{"formula": "beta-silicon nitride", "sg": "P6₃/m", "case": "substitutional O on the N site next to substitutional P on the Si site (ON–PSi), net charge 0, on the nitrogen lattice site with 3 N–Si bonds of 1.73 Å", "xc": "r2SCAN", "q_Bader(N) averaged over 2 atoms 3.4 Å from the defect center [e]": -2.31, "Bader charge of one N atom 3.6 Å from the defect center [e]": -2.29, "Bader charge of one N atom 4.0 Å from the defect center [e]": -2.31, "Bader charge of one N atom 4.1 Å from the defect center [e]": -2.31, "Bader charge of one N atom 4.3 Å from the defect center [e]": -2.32}